Simulation summary

| compound | space group | system | theory | remark | result |
|---|---|---|---|---|---|
| InAg6Ga | P4/mmm | - | r²SCAN | doubtful | 589 nm refractive index 0.615; extinction coefficient at 193 nm 1.442 |
| kotulskite (PdTe) | - | (11-20)-oriented surface, 10.4 Å film | GGA-PBEsol | - | workfunction 4.67 eV |
| Bi1 Ca2 O6 Sc1 | P2_1/c, no. 14 | (0 1 0)-oriented surface, 5.8 Å film | MS1 | - | VBM depth below vacuum 5.71 eV |
| Mn1 O6 W1 Zn2 | R3, no. 146 | neutral F at an interstitial site (F_i), 40-atom cell | WC | not the ground state | total magnetic moment per cell 19 μ_B; largest local spin magnetic moment μ_spin 4.485 μ_B |
| TiRhCo2 | P4/mmm | - | HSE06 | - | D(E) averaged from about 0.4 eV below to about 0.4 eV above EF 0.550 states/eV per atom |
| LaInO | P4/nmm | (100) surface, 4.0 Å film | r2SCAN+D4 | - | surface energy γ 0.84 J m⁻² |
| W6Ag | R-3 | (10-11) surface, 7.8 Å film | GGA-PBEsol | - | surface energy γ 3.34 J m⁻² |
| P1 S3 Zn1 | - | Cd at the Zn position (Cd_Zn) in a sheet, 1 in 6 | TASK | - | electron affinity (EA) 2.86 eV |
| Sn2 Y1 Zn1 | - | film with its surfaces parallel to the (100) planes, about 9 Å thick, with Si for the outermost Sn | HSE06 | - | calculated bandgap energy 0.00 eV |
| Ba1 Fe1 O3 | Pm-3m, no. 221 | - | BEEF-vdW | - | D(E) averaged from about 0.4 eV below to about 0.4 eV above EF 0.262 states/eV per atom; spin polarisation near the Fermi level -26.96 %; largest local spin magnetic moment μ_spin 2.836 μ_B |
| Y2ScGe2 | P4/mbm | (100) surface, 7.3 Å film | SevenNet-0 (machine-learned potential) | - | surface energy γ 1.16 J m⁻² |
| Au4 Mg2 Ni1 | I4/mmm, no. 139 | - | HSE06 | - | D(E) averaged from about 0.4 eV below to about 0.4 eV above EF 0.250 states/eV per atom |
| Rh1 Sb1 Y1 | F-43m, no. 216 | Lu at the Y position (Lu_Y), 1 in 8 | rMS-RPBEl | doubtful: it includes the strain energy of another functional's geometry | ΔE_sub 0.09 eV |
| Cd2 S1 Te3 Zn2 | Cmm2, no. 35 | - | SCAN | doubtful: it includes the strain energy of another functional's geometry | energy of mixing ΔE_mix (reference states: Cd4STe3 and Zn4STe3, both in space group P-43m) 12.97 meV/atom |
| Pt1 S2 Se2 Ta1 | P3m1, no. 156 | neutral Pt-on-Ta antisite (Pt_Ta), 24-atom cell, from the pure elements | vdW-DF3-opt2 | doubtful: it includes the strain energy of another functional's geometry | E_f 2.21 eV |
| S4 Se4 Sn1 W3 | Pm, no. 6 | - | r2SCAN+rVV10 | - | D(E) averaged from about 0.4 eV below to about 0.4 eV above EF 0.207 states/eV per atom |
| Mg2 Pd1 | I4/mcm, no. 140 | (1 0 0)-oriented surface, 6.3 Å film | LDA | - | D(E) averaged from about 0.2 eV below to about 0.2 eV above EF 0.424 states/eV per atom |
| Al1 N1 | Fm-3m, no. 225 | Te at the Al position (Te_Al), 1 in 27 | r²SCAN | - | a-axis lattice constant 4.092 angstrom; average distance from the dopant site to its 6 nearest neighbors 2.229 angstrom; relative change in mean atomic volume 4.101 % |
| Al2 Ba1 O8 Ti2 | P-3, no. 147 | Zn at the Al position (Zn_Al), 1 in 4 | r²SCAN | - | a-axis lattice constant 5.581 angstrom; unit cell dimension c 8.000 angstrom; average distance from the dopant site to its 4 nearest neighbors 1.899 angstrom; relative change in mean atomic volume 1.441 % |
| Ge1 In2 S1 Te2 | Fmm2, no. 42 | - | GGA-PBEsol | - | calculated bandgap energy 0.00 eV |
| SrCuBiS3 | P21/m | - | GGA-PBEsol | - | enthalpy of formation -0.96 eV/atom |
| Ca2 Mg1 Zn3 | P6_3/mmc, no. 194 | Cu at the Mg position (Cu_Mg), 1 in 6 | GGA-PBEsol | - | ΔE_sub 0.02 eV |
| Nb3 W1 | R-3m, no. 166 | (0001)-oriented surface, 5.6 Å film | HSE06 | - | workfunction 3.52 eV |
| Hf1 Mo1 O10 V2 | Pmn2_1, no. 31 | - | r²SCAN | - | enthalpy of formation -2.65 eV/atom |